Computed values

PBE run on Au5CuSn6 (R-3), Zn substituting for Au (site 2 of 3), 10% Zn finished: average DOS within approximately ±0.4 eV of the Fermi level = 0.376 states/eV per atom
LDA run on In3GaN4 (P3m1), neutral N vacancy (site 2 of 4), 32-atom cell (remark: doubtful) finished: net spin magnetisation per cell = 0.000 Bohr magnetons, maximum local spin moment = 0.000 Bohr magnetons
PBE run on Zr2Hf3N5 (R-3m), V_Zr^0, 30-atom cell finished: average DOS within approximately ±0.4 eV of the Fermi level = 0.272 states/eV per atom
r2SCAN+rVV10 run on MoWSe2Te2 (Pmn2_1) (remark: doubtful: it includes the strain energy of another functional's geometry) finished: formation energy = -0.4 eV/atom